Simulation summary

According to r2SCAN+SOC, Sr4SnAs [Cmcm] has a volume of 35.9 Å3/atom. According to TASK, Cd2 Mg1 S3 [P-3m1] (under biaxial strain of +3% in the (0001) plane) has a theoretical Eg of 2.12 eV.